{"compound": "antipolar orthorhombic (Pbca) ZrO2 with Ti on 6.25% of the cation sites", "system": "clamped to the polar phase's (001) plane at 0% biaxial strain, in its own lowest orientation, one quasi-random Zr30Ti2O64 cell", "method": "r2SCAN+rVV10", "effective coordination number of Ti": 6.4, "average bond length of Ti [Å]": 2.045, "effective coordination number of Zr": 6.8, "average bond length of Zr [Å]": 2.147, "effective coordination number of O": 3.4, "average bond length of O [Å]": 2.136}
{"compound": "rutile cell of 16 TiO₂ formula units with 2 Ti replaced with Al and 1 O atom removed", "system": "lowest arrangement found, (110) film strained 50% of the way to the lattice of MoO2, space group Cm", "method": "r2SCAN+rVV10", "remark": "not checked against measurements; the rutile cell can't hold a distortion that may lower it; for one orientation of the dopants", "effective coordination number of Ti": 5.5, "Δr_max(Ti) from the ideal site [Å]": 0.38, "Δr_max(O) from the ideal site [Å]": 0.17}
{"compound": "perovskite cell of 8 SrTiO₃ units with 5 of its titanium atoms replaced by zirconium", "system": "single SQS, zero stress, space group P1", "method": "r2SCAN+rVV10", "remark": "not checked against measurements", "effective coordination number of Ti": 5.5, "Δr_max(Ti) from the ideal site [Å]": 0.16, "average Zr bond length [Å]": 2.083, "shortest Zr bond length [Å]": 2.044, "effective coordination number of Zr": 6, "Δr_max(Zr) from the ideal site [Å]": 0.03}
{"compound": "Ti-doped antipolar orthorhombic Pbca Hf₀.₅Zr₀.₅O₂ with 6.25% of the cation sites occupied by Ti", "system": "coherent with the (001) plane of the polar phase at -1% biaxial strain, in its own most stable orientation, one SQS supercell (Hf₁₅Zr₁₅Ti₂O₆₄)", "method": "r2SCAN+rVV10", "effective coordination number of Ti": 6.4, "average bond length of Ti [Å]": 2.039, "effective coordination number of Hf": 6.9, "average bond length of Hf [Å]": 2.128, "effective coordination number of Zr": 6.8, "average bond length of Zr [Å]": 2.140}
{"compound": "centrosymmetric orthorhombic (Pbcn) HfO₂ with Ti dopants on 3.12% of the metal sites", "system": "unstressed, disorder represented by a single Hf₃₁TiO₆₄ quasirandom cell", "method": "r2SCAN+rVV10", "effective coordination number of Ti": 5.6, "average bond length of Ti [Å]": 1.972, "effective coordination number of Hf": 5.8, "average bond length of Hf [Å]": 2.080, "effective coordination number of O": 2.9, "average bond length of O [Å]": 2.076}
{"compound": "rutile TiO2 with 7 Ge for Ti in 8 formula units", "system": "one quasi-random cell, stress-free, space group Immm", "method": "r2SCAN+rVV10", "remark": "not checked against measurements", "effective coordination number of Ti": 6, "Δr_max(Ti) from the ideal site [Å]": 0.00, "Δr_max(O) from the ideal site [Å]": 0.05}
{"compound": "BaTiO₃ perovskite", "system": "(110) film clamped to the lattice of SrRuO3, space group Amm2", "method": "r2SCAN+rVV10", "remark": "not checked against measurements", "effective coordination number of Ti": 5.4, "Δr_max(Ti) from the ideal site [Å]": 0.16, "Δr_max(O) from the ideal site [Å]": 0.02}
{"compound": "polar Pca2₁ phase of HfO₂ with 6.25 cat.% Ti", "system": "coherent with the (111) plane of the polar phase at +3% biaxial strain, in its own most stable orientation, one SQS supercell (Hf₃₀Ti₂O₆₄)", "method": "r2SCAN+rVV10", "effective coordination number of Ti": 5.5, "average bond length of Ti [Å]": 1.979, "effective coordination number of Hf": 6.4, "average bond length of Hf [Å]": 2.130, "effective coordination number of O": 3.2, "average bond length of O [Å]": 2.120}
{"compound": "anatase TiO2 with 2 Y for Ti and 1 O vacancy in 16 formula units", "system": "lowest arrangement found, stress-free, space group P1", "method": "r2SCAN+rVV10", "remark": "not checked against measurements; the anatase cell is probably only metastable", "effective coordination number of Ti": 5.6, "Δr_max(Ti) from the ideal site [Å]": 0.38, "Δr_max(O) from the ideal site [Å]": 0.58}
{"compound": "Ruddlesden-Popper Sr2TiO4", "system": "(001) film at -0.5% biaxial strain, space group I4/mmm", "method": "r2SCAN+rVV10", "remark": "not checked against measurements", "effective coordination number of Ti": 6, "Δr_max(Ti) from the ideal site [Å]": 0.00, "Δr_max(O) from the ideal site [Å]": 0.04}
{"compound": "SrTiO₃ perovskite", "system": "I4cm phase under (001) epitaxial strain to match CaRuO₃", "method": "r2SCAN+rVV10", "remark": "not checked against measurements", "effective coordination number of Ti": 5.7, "Δr_max(Ti) from the ideal site [Å]": 0.11, "Δr_max(O) from the ideal site [Å]": 0.23}
{"compound": "rutile TiO₂ codoped with 1 Al_Ti and 1 F_O per 8 f.u.", "system": "most stable configuration found, (110)-oriented film, 0% in-plane biaxial strain, Cm symmetry", "method": "r2SCAN+rVV10", "remark": "not checked against measurements", "effective coordination number of Ti": 5.7, "Δr_max(Ti) from the ideal site [Å]": 0.22, "Δr_max(O) from the ideal site [Å]": 0.08, "Δr_max(F) from the ideal site [Å]": 0.09}
{"compound": "perovskite BaTiO₃ with 1 N and 1 F both substituting for O per 8 formula units", "system": "lowest in energy of the arrangements tried, relaxed to σ_ij = 0, Cm space group", "method": "r2SCAN+rVV10", "remark": "not checked against measurements", "effective coordination number of Ti": 5.2, "Δr_max(Ti) from the ideal site [Å]": 0.25, "Δr_max(O) from the ideal site [Å]": 0.07, "Δr_max(N) from the ideal site [Å]": 0.05, "Δr_max(F) from the ideal site [Å]": 0.03}
{"compound": "rutile cell of 8 TiO₂ formula units with 2 Ti replaced with Al and 1 O atom removed", "system": "lowest arrangement found, (110) film strained 50% of the way to the lattice of IrO2, space group Cm", "method": "r2SCAN+rVV10", "remark": "not checked against measurements", "effective coordination number of Ti": 5.3, "Δr_max(Ti) from the ideal site [Å]": 0.43, "Δr_max(O) from the ideal site [Å]": 0.29}
{"compound": "rutile cell of 8 TiO₂ formula units with 2 Ti replaced with Ga and 1 O atom removed", "system": "lowest-energy configuration found, zero stress, space group P1", "method": "r2SCAN+rVV10", "remark": "not checked against measurements", "effective coordination number of Ti": 5.6, "Δr_max(Ti) from the ideal site [Å]": 0.30, "Δr_max(O) from the ideal site [Å]": 0.24}
{"compound": "rutile cell of 8 TiO₂ formula units with 1 Ti replaced with Mg and 1 O atom removed", "system": "most stable configuration found, (001)-oriented film, +2% in-plane biaxial strain, Cm symmetry", "method": "r2SCAN+rVV10", "remark": "not checked against measurements", "effective coordination number of Ti": 5.3, "Δr_max(Ti) from the ideal site [Å]": 0.42, "Δr_max(O) from the ideal site [Å]": 0.18}
{"compound": "Ge-doped anatase TiO₂ (4 Ge replacing Ti per 8 f.u.)", "system": "single SQS, zero stress, space group P2221", "method": "r2SCAN+rVV10", "remark": "not checked against measurements", "effective coordination number of Ti": 6, "Δr_max(Ti) from the ideal site [Å]": 0.03, "Δr_max(O) from the ideal site [Å]": 0.11}
{"compound": "Sr₅Ti₄O₁₃ (Ruddlesden-Popper)", "system": "(001) film clamped to the lattice of SrRuO3, space group Ccc2", "method": "r2SCAN+rVV10", "remark": "not checked against measurements; its symmetry isn't settled", "effective coordination number of Ti": 6, "Δr_max(Ti) from the ideal site [Å]": 0.06, "Δr_max(O) from the ideal site [Å]": 0.06}
{"compound": "rutile TiO₂ codoped with 1 Be_Ti and 2 Ta_Ti per 8 f.u.", "system": "lowest in energy of the arrangements tried, relaxed to σ_ij = 0, Cm space group", "method": "r2SCAN+rVV10", "remark": "not checked against measurements; the rutile cell is partly reconstructed", "effective coordination number of Ti": 5.6, "Δr_max(Ti) from the ideal site [Å]": 0.16, "average Be bond length [Å]": 1.635, "shortest Be bond length [Å]": 1.584, "effective coordination number of Be": 3.8, "Δr_max(Be) from the ideal site [Å]": 1.57}
{"compound": "centrosymmetric orthorhombic (Pbcn) Hf₀.₅Zr₀.₅O₂ with Ti dopants on 3.12% of the metal sites", "system": "unstressed, disorder represented by a single Zr₁₆Hf₁₅TiO₆₄ quasirandom cell", "method": "r2SCAN+rVV10", "effective coordination number of Ti": 5.6, "average bond length of Ti [Å]": 1.973, "effective coordination number of Hf": 5.8, "average bond length of Hf [Å]": 2.080, "effective coordination number of Zr": 5.8, "average bond length of Zr [Å]": 2.095}
{"compound": "polar Pca2₁ phase of HfO₂ with 12.5 cat.% Ti", "system": "film orientation (111), -2% biaxial strain, Hf₂₈Ti₄O₆₄ simulation cell, one quasi-random structure", "method": "r2SCAN+rVV10", "effective coordination number of Ti": 6.4, "average bond length of Ti [Å]": 2.019, "effective coordination number of Hf": 6.8, "average bond length of Hf [Å]": 2.113, "effective coordination number of O": 3.4, "average bond length of O [Å]": 2.097}
{"compound": "anatase TiO₂ supercell of 8 formula units with 2 In and 2 Sb substituting for Ti", "system": "lowest-energy configuration found, zero stress, space group P2221", "method": "r2SCAN+rVV10", "remark": "not checked against measurements", "effective coordination number of Ti": 5.8, "Δr_max(Ti) from the ideal site [Å]": 0.05, "average Sb bond length [Å]": 1.983, "shortest Sb bond length [Å]": 1.978, "effective coordination number of Sb": 6, "Δr_max(Sb) from the ideal site [Å]": 0.01}
{"compound": "centrosymmetric orthorhombic (Pbcn) Hf₀.₅Zr₀.₅O₂ with Ti dopants on 12.5% of the metal sites", "system": "unstressed, disorder represented by a single Hf₁₄Zr₁₄Ti₄O₆₄ quasirandom cell", "method": "r2SCAN+rVV10", "effective coordination number of Ti": 5.6, "average bond length of Ti [Å]": 1.964, "effective coordination number of Hf": 5.8, "average bond length of Hf [Å]": 2.077, "effective coordination number of Zr": 5.8, "average bond length of Zr [Å]": 2.094}
{"compound": "rutile cell of 8 TiO₂ formula units with 1 Ti replaced with Mg and 1 O atom removed", "system": "lowest-energy arrangement considered, (101) film with in-plane lattice parameters fixed to those of SnO₂, SG P1", "method": "r2SCAN+rVV10", "remark": "not checked against measurements; for one orientation of the dopants", "effective coordination number of Ti": 5, "Δr_max(Ti) from the ideal site [Å]": 0.45, "Δr_max(O) from the ideal site [Å]": 0.20}
{"compound": "antipolar orthorhombic (Pbca) Hf0.5Zr0.5O2 with Ti on 25% of the cation sites", "system": "stress-free, one quasi-random Hf12Zr12Ti8O64 cell", "method": "r2SCAN+rVV10", "effective coordination number of Ti": 6.5, "average bond length of Ti [Å]": 2.037, "effective coordination number of Hf": 6.8, "average bond length of Hf [Å]": 2.125, "effective coordination number of Zr": 6.8, "average bond length of Zr [Å]": 2.137}
{"compound": "perovskite BaTiO3", "system": "(001) film at +2% biaxial strain, space group Amm2", "method": "r2SCAN+rVV10", "remark": "not checked against measurements", "effective coordination number of Ti": 4.8, "Δr_max(Ti) from the ideal site [Å]": 0.23, "Δr_max(O) from the ideal site [Å]": 0.05}
{"compound": "rutile TiO2 with 1 Al for Ti and 1 F for O in 8 formula units", "system": "lowest arrangement found, (101) film clamped to the lattice of IrO2, space group P1", "method": "r2SCAN+rVV10", "remark": "not checked against measurements; for one orientation of the dopants", "effective coordination number of Ti": 5.7, "Δr_max(Ti) from the ideal site [Å]": 0.21, "Δr_max(O) from the ideal site [Å]": 0.09, "Δr_max(F) from the ideal site [Å]": 0.11}
{"compound": "Ba₃Ti₂O₇ (Ruddlesden-Popper)", "system": "(001) film at 0% biaxial strain, space group Fmm2", "method": "r2SCAN+rVV10", "remark": "not checked against measurements", "effective coordination number of Ti": 5.6, "Δr_max(Ti) from the ideal site [Å]": 0.13, "Δr_max(O) from the ideal site [Å]": 0.10}
{"compound": "Sr₄Ti₃O₁₀ (Ruddlesden-Popper)", "system": "(001) film clamped to the lattice of SrMoO3, space group Aea2", "method": "r2SCAN+rVV10", "remark": "not checked against measurements; its symmetry isn't settled", "effective coordination number of Ti": 5.8, "Δr_max(Ti) from the ideal site [Å]": 0.12, "Δr_max(O) from the ideal site [Å]": 0.06}
{"compound": "perovskite BaTiO₃ with 1 Ga and 1 Nb both substituting for Ti per 8 formula units", "system": "lowest in energy of the arrangements tried, relaxed to σ_ij = 0, Cm space group", "method": "r2SCAN+rVV10", "remark": "not checked against measurements", "effective coordination number of Ti": 5.3, "Δr_max(Ti) from the ideal site [Å]": 0.18, "average Nb bond length [Å]": 1.993, "shortest Nb bond length [Å]": 1.969, "effective coordination number of Nb": 6, "Δr_max(Nb) from the ideal site [Å]": 0.05}
{"compound": "SrTiO₃ perovskite", "system": "(110) film at -2% biaxial strain, space group Imm2", "method": "r2SCAN+rVV10", "remark": "not checked against measurements", "effective coordination number of Ti": 6, "Δr_max(Ti) from the ideal site [Å]": 0.02, "Δr_max(O) from the ideal site [Å]": 0.21}
{"compound": "rutile TiO2 with 2 Al for Ti and 1 O vacancy in 8 formula units", "system": "lowest arrangement found, (101) film at +2% biaxial strain, space group P1", "method": "r2SCAN+rVV10", "remark": "not checked against measurements", "effective coordination number of Ti": 5.3, "Δr_max(Ti) from the ideal site [Å]": 0.46, "Δr_max(O) from the ideal site [Å]": 0.29}